Simulation summary

r2SCAN+rVV10 predicts that the (221) surface plane of L12 Pt₃Sn (space group Pm3̄m) has a surface energy of 1.89 J/m².
DFT-r2SCAN gives the (001) surface plane of Fe₂Ni₉Cu (space group P4/mmm) a surface energy of 2.30 J/m².
DFT-r2SCAN gives the (311) surface of Mg4Ga8Sn4AsN15 (space group Cm) (remark: may be polar) a surface energy of 1.53 J/m².
r2SCAN+rVV10 gives the (100) surface plane of ordered Hg₀.₈Cd₀.₂Se (space group I4̄m2) a surface energy of 0.34 J/m².
r2SCAN+rVV10 predicts that the (100) surface of LaIr2As2 (space group P4/nmm) has a surface energy of 1.18 J/m².
r2SCAN+rVV10 predicts that the (201) surface plane of Ga₂GeI₈ (space group C2/m) has a surface energy of 0.15 J/m².
DFT-r2SCAN predicts that the (11-23) surface of Nb3Mo3AlSn (space group R3) has a surface energy of 2.48 J/m².
DFT-r2SCAN predicts that the (301) surface plane of CaPt₄Ga₂ (space group P4₂/mnm) has a surface energy of 1.44 J/m².
DFT-r2SCAN predicts that the (10-17) surface of Zr5BN4 (space group R-3m) has a surface energy of 1.82 J/m².
DFT-r2SCAN predicts that the (010) surface plane of TaNiB (space group Cmcm) (no spin) has a surface energy of 3.04 J/m².
DFT-r2SCAN gives the (010) surface of Mg2HfIr3 (space group Cmmm) a surface energy of 2.14 J/m².
DFT-r2SCAN gives the (101̄4) surface plane of Ba₂NF (space group R3̄m) a surface energy of 0.33 J/m².
DFT-r2SCAN gives the (0001) surface of Hf3Al (space group P63/mmc) a surface energy of 1.98 J/m².
DFT-r2SCAN predicts that the (101̄0) surface plane of BaMg₂O₃ (space group P3̄m1) (another cut) (remark: perhaps lowered by a distortion) has a surface energy of 0.59 J/m².
DFT-r2SCAN predicts that the (001) surface plane of m-Ag₂Mo₂O₇ has a surface energy of 0.39 J/m².
r2SCAN+rVV10 gives the (100) surface of Sn15GeH64 (space group P1) a surface energy of 0.09 J/m².
DFT-r2SCAN gives the (112̄0) surface plane of Zr₅NiSn₃ (space group P6₃/mcm) (no spin) a surface energy of 1.58 J/m².
r2SCAN+rVV10 gives the (100) surface plane of HfTeSe₄ (space group P2/m) a surface energy of 0.15 J/m².
DFT-r2SCAN gives the (0001) surface plane of Y₅Sb₃ (space group P6₃/mcm) a surface energy of 0.91 J/m².
DFT-r2SCAN predicts that the (111) surface plane of MAB phase Mn₂AlB₂ (space group Cmmm) has a surface energy of 2.07 J/m².
r2SCAN+rVV10 gives the (112̄0) surface plane of PbSi₄Te₄Se (space group R3m) a surface energy of 0.48 J/m².
r2SCAN+rVV10 predicts that the (010) surface plane of Hg₂CdS₃ (space group Cc) (remark: perhaps lowered by a distortion) has a surface energy of 0.45 J/m².
DFT-r2SCAN predicts that the (110) surface of Mn3Fe (space group Pmmm) has a surface energy of 1.77 J/m².
DFT-r2SCAN predicts that the (112̄1) surface plane of Ba₃MgSi₂O₈ (space group P3̄) has a surface energy of 1.13 J/m².